Computed values

| Formula | Case | Theory | Remark | ΔEB(O 1s, initial state) with respect to the pristine-film O average [eV] | Initial-state O 1s core-level binding energy shift relative to the same atom in the defect-free structure [eV] |
|---|---|---|---|---|---|
| amorphous InGaZnO4 of low density (4.75 g/cm³) | O atom (bonded to 1 In and 2 Ga; 2.91 Å from the defect) at an O vacancy holding one H (charge -1; as H on metal; the missing O was bonded to 1 In, 1 Ga and 2 Zn; nearest metals Zn at 1.7 Å, Ga at 2.0 Å, Zn at 2.3 Å, In at 2.5 Å and Zn at 3.2 Å) | r²SCAN | not checked against measurements; a learned potential made the glass; it may ionize in a larger cell; metals trap two of the electrons, and in HSE06 such forms are almost never as stable as charge +1; without the cell's charged background, about 0.2 eV higher per unit of positive charge; with the core hole its sign may differ | 0.33 | -0.04 |